DFT results

a (0 0 1)-oriented Ag₃SnSe₂S₂ surface in C2 (terminated by a half layer of Ag over Se) was studied in r2SCAN+rVV10, where its tensile surface stress averaged over directions equals 0.2 N/m.
A rubidium self-interstitial (Rbᵢ) in RbKS in Pnma (under the most favorable growth conditions for the defect) was studied in r2SCAN+rVV10 with HSE06 band edges, where its formation energy with Fermi level at valence band top (charge +1) equals -0.93 eV and its formation energy with Fermi level at valence band top (charge 0) equals 2.41 eV.
Within HSE06 hybrid DFT, Co on Cu's site in AgCuS in Pnma is found to have a transition level above valence band (+1/0) of 0.24 eV and a transition level below conduction band (+1/0) of 0.98 eV.
A nitrogen self-interstitial (Nᵢ) in MgZrN₂ in R3̄m was studied in r2SCAN with HSE06 band edges (remark: further charges may be stable), where its transition level above valence band (+3/+2) equals 0.35 eV, its transition level below conduction band (+3/+2) equals 1.69 eV, its transition level above valence band (+2/+1) equals 0.81 eV, its transition level below conduction band (+2/+1) equals 1.23 eV, its transition level above valence band (+1/-1) equals 1.32 eV and its transition level below conduction band (+1/-1) equals 0.72 eV.